| formula | system | functional | remark | Co 2p3/2 core-level binding energy relative to E$_F$ (calibrated against one experimental peak) [eV] |
|---|---|---|---|---|
| bare Co(0001) | surface Co atom (bonded to 9 Co, and to O of the adsorbate; level with the adsorbate-free surface's top heavy atom; one of 3 alike) beside the adsorbed product of the step MoOCl4 → MoOCl3* + Cl*, coverage 1.19 per nm² | PBEsol ΔSCF on r2SCAN+rVV10 geometries | its lab check passed, but had no case like this; its calibration, in a metal, may not carry over; the product may have lower forms; about the mean of a spin-split line | 778.24 |
| clean Si-Co-Si trilayer-terminated CoSi$_2$(111) | surface Co atom (bonded to 7 Si, and to Ta of the adsorbate; 0.2 Å below the adsorbate-free surface's top heavy atom) beside reacted Ta(NMe2)5 (split into C8H24N4Ta (on Co and Si) and C2H6N (on Si)), coverage 0.91 per nm² | PBEsol ΔSCF on r2SCAN+rVV10 geometries | its lab check passed, but had no case like this; its calibration, in a metal, may not carry over; other products may be lower | 778.55 |